Calculated properties

Cd<sub>3</sub>SeTe<sub>2</sub> [Imm2, No. 44]; PBE; formation energy -0.5 eV per atom
PbCdSSe [R3m, No. 160]; PBE; formation energy -0.5 eV per atom
Ge<sub>3</sub>Si<sub>3</sub>N<sub>8</sub> [C2, No. 5]; PET-OMat-S (machine-learned potential); formation energy -0.6 eV per atom
Si<sub>4</sub>Ge<sub>3</sub>Sn [P3m1, No. 156]; PBEsol; formation energy 0.1 eV per atom
InB<sub>4</sub>Sb<sub>5</sub> [R3m, No. 160]; PET-OMAD-S (machine-learned potential); formation energy 0.4 eV per atom
In<sub>2</sub>GaAlAs<sub>4</sub> [I-4, No. 82]; PBE+D3 (remark: doubtful: it includes the strain energy of another functional's geometry); formation energy -0.3 eV per atom
MnO [I-4m2, No. 119]; LDA; formation energy -1.4 eV per atom [expt.: MnO (cubic, Fm-3m): formation enthalpy = -2 eV/atom (298 K)]
HfZr<sub>2</sub>VS<sub>8</sub> [P3m1, No. 156]; LDA; formation energy -1.6 eV per atom